First-principles data

Formula; System; Theory; Remark; Result
hydroxylated wurtzite ZnO(0001) surface with 5.6 OH per nm² in bridge sites; C atom (bonded to 2 H and C, and to O of the surface) of intact adsorbed C2H4, at a coverage of 0.92/nm²; r2SCAN ΔSCF on r2SCAN+rVV10 geometries; "the slab has an unscreened polarization field; the slab's own field lowers the top's lines by roughly 0.2 eV against the substrate's; a bond of the surface opens"; EB(C 1s) (adsorbate-free surface E_vac = 0, calibrated to one experimental line) 289.42 eV
clean (111) surface of copper; "C atom (in CO; bonded to O, and to 3 Cu of the surface; one of 2 alike) of the adsorbed product of the step W(CO)5* → W(CO)4* + CO* (earlier: W(CO)6 dissociates at its bond to CO), at a coverage of 1.14/nm²"; PBEsol ΔSCF on r2SCAN+rVV10 geometries; "its lab check passed, but had no case like this; the product may have lower forms"; C 1s binding energy (referenced to the Fermi level, calibrated to one measured line) 285.76 eV
clean AlN(10-10) slab; C atom (bonded to 2 F and C, and to N of the surface) of intact adsorbed hexafluorobutadiene, at a coverage of 1.08/nm²; PBEsol ΔSCF on r2SCAN+rVV10 geometries; "its lab check passed, but had no case like this; at best metastable, as a reacted form is lower"; EB(C 1s) (adsorbate-free surface E_vac = 0, calibrated to one experimental line) 294.79 eV
OH-terminated m-HfO2(001) (7.6 bridging OH nm⁻²); "C atom (in C7H11HfN; bonded to H, 2 C and Hf; one of 5 alike) of the adsorbed product of the step O-H* + O-Hf(C5H5)(NMe2)2* → (O)2Hf(C5H5)(NMe2)* + HNMe2 (earlier: HfCp(NMe2)3 binds at O-H and loses NMe2 as HNMe2), at a coverage of 0.95/nm²"; HSE06 ΔSCF on r2SCAN+rVV10 geometries; "its lab check passed, but had no case like this; the product may have lower forms"; EB(C 1s) (adsorbate-free surface E_vac = 0, calibrated to one experimental line) 289.93 eV
clean (111) surface of iridium; "C atom (bonded to H and 2 C; one of 2 alike) of intact adsorbed (1,5-cyclooctadiene)(ethylcyclopentadienyl)iridium, at a coverage of 0.63/nm²"; r2SCAN ΔSCF on r2SCAN+rVV10 geometries; "its lab check passed, but had no case like this; partly dissociated, with a bond stretched by over 18%; a charge-transfer final state, so the main line may lie higher"; C 1s binding energy (referenced to the Fermi level, calibrated to one measured line) 283.48 eV
Si3N4(0001) (β phase, NH2: 6.0 nm⁻², NH: 6.0 nm⁻²); "C atom (in a molecule with no bond to the surface; bonded to 3 H and C; one of 2 alike) of intact adsorbed Hf(MeCp)2Me(OMe), at a coverage of 0.67/nm²"; PBEsol ΔSCF on r2SCAN+rVV10 geometries; its lab check passed, but had no case like this; EB(C 1s) (adsorbate-free surface E_vac = 0, calibrated to one experimental line) 289.13 eV
α-cristobalite SiO2(101) with 4.9 Q³ silanols/nm²; "C atom (in C2H7NOSb; bonded to 3 H and N; C-N 1.46 Å) of the adsorbed product of the step O-Sb(NMe2)2* + H2O → O-Sb(NMe2)(OH)* + HNMe2 (earlier: Sb(NMe2)3 binds at O-H and loses NMe2 as HNMe2), at a coverage of 0.61/nm²"; HSE06 ΔSCF on r2SCAN+rVV10 geometries; "its lab check passed, but had no case like this; the product may have lower forms; less sure, as electrons probably drifted into a level that the hole pulls down"; EB(C 1s) (adsorbate-free surface E_vac = 0, calibrated to one experimental line) 291.44 eV
dimerized Si(100) (2×1) fully covered by OH/H pairs, one per dimer, with the OH groups in line along one side of the row; "C atom (bonded to 2 H, N and C; one of 4 alike) of intact adsorbed Hf(NEtMe)4, at a coverage of 0.42/nm²"; r2SCAN ΔSCF on r2SCAN+rVV10 geometries; "its lab check passed, but had no case like this; the surface is metastable, as it has a lower form; at best metastable, as a reacted form is lower"; EB(C 1s) (adsorbate-free surface E_vac = 0, calibrated to one experimental line) 290.08 eV
clean (110) surface of molybdenum; "C atom (bonded to 3 H and C; one of 8 alike) of intact adsorbed Hf(OiPr)4, at a coverage of 0.65/nm²"; PBEsol ΔSCF on r2SCAN+rVV10 geometries; its lab check passed, but had no case like this; C 1s binding energy (referenced to the Fermi level, calibrated to one measured line) 284.80 eV
clean InP(110) slab; "C atom (in C2H6Al; bonded to 3 H and Al; C-Al 1.98 Å) of the adsorbed product of the step AlMe3 → AlMe2* + Me*, at a coverage of 0.68/nm²"; r2SCAN ΔSCF on r2SCAN+rVV10 geometries; "its lab check passed, but had no case like this; the product may have lower forms"; EB(C 1s) (adsorbate-free surface E_vac = 0, calibrated to one experimental line) 288.54 eV
clean (110) surface of tungsten; C atom (bonded to H, 2 C and Ru, and to W of the surface) of intact adsorbed Ru(EtCp)2, at a coverage of 0.88/nm²; PBEsol ΔSCF on r2SCAN+rVV10 geometries; "its lab check passed, but had no case like this; partly dissociated, with a bond stretched by over 18%"; C 1s binding energy (referenced to the Fermi level, calibrated to one measured line) 284.41 eV
Ru(0001), with a quarter layer of O in hcp hollows (2×2); "C atom (in C2H5; bonded to 2 H and C, and to 2 Ru of the surface) of reacted ZnEt2 (split into C2H5Zn (on Ru) and C2H5 (on Ru)), coverage 0.57 per nm²"; PBEsol ΔSCF on r2SCAN+rVV10 geometries; "its lab check passed, but had no case like this; other products may be lower"; C 1s binding energy (referenced to the Fermi level, calibrated to one measured line) 283.92 eV